Simulation summary

Crystal  Space group  Case  Method  Result
ordered Mg₀.₄Cd₀.₄Hg₀.₂Te  #160  at 1.5 GPa  HSE06  min. optical phonon freq. at Γ (imag. as negative) 18.92 cm^-1
FrLuS2  P63/mmc  -  PBEsol  elastic Debye temperature θD 222.3 K
MgScCu₂  #225  (111)-plane biaxial strain: -1%  r²SCAN  mean density of states in a window of roughly ±0.2 eV centred on EF 0.615 states/eV per atom; average band velocity magnitude at EF 5.407 10⁵ m/s; strain energy Es 1.897 meV atom⁻¹; average in-plane stress (σxx + σyy)/2 (tensile > 0) -1.909 GPa
Cd₂SnPbGe₂P₂As₂  #1  (100)-plane biaxial strain: +1.6%  r²SCAN  a-axis length 6.346 Å; b-axis lattice constant 6.655 Å; lattice parameter c 6.758 Å; mass per unit volume 6.027 g cm⁻³; nearest-neighbor distance averaged over all atoms 2.537 Å; distance from phosphorus to the closest atom in its first coordination shell 2.424 Å